Calculated properties

## (001) orthorhombic RaIrGa4 surface [No. 51]
PBEsol results
work function Φ: 2.28 eV

## tetragonal Zn2SnGeAs4 [No. 82]
HSE06 results
computed min. direct gap: 0.88 eV

## (001) orthorhombic CuAl surface [No. 62]
r²SCAN results
surface energy: 1.35 J m⁻²

## hexagonal Ba4CuAsS3 [No. 194], Va_As^{0}, As-rich
r²SCAN results
defect formation enthalpy ΔHf: 3.95 eV

## dolomite-type MgSn(BO3)2
HSE06 results
computed min. direct gap: 5.93 eV

## monoclinic Ga36AsN35 [No. 6]
r²SCAN results
bulk elastic modulus: 189 GPa

## orthorhombic ScGa2 [No. 74]
r²SCAN results
density ρ: 5.77 g cm⁻³
energy above the lowest-energy combination of other phases: -17 meV per atom
E_coh: 3.86 eV per atom
N(EF): 0.51 per eV per atom

## Cd4Ta3SbO14 [R-3m], (10-11) surface
r²SCAN results
remark: may be polar
surface energy: 1.45 J m⁻²

## tetragonal Ba2InSb2F [No. 132]
r2SCAN+rVV10 results
bulk elastic modulus: 38 GPa

## cubic Nb5Ru3 [No. 229]
r²SCAN results
cell volume per atom: 16.2 Å³ per atom

## monoclinic Rb3GdMgHfO6 [No. 5]
r²SCAN results
E_form: -2.72 eV per atom

## CsAgF4 [Cmc21], (010) surface
HSE06, as a correction to r2SCAN results
HSE06-calculated ionization energy (IE): 9.21 eV
EA (HSE06): 5.22 eV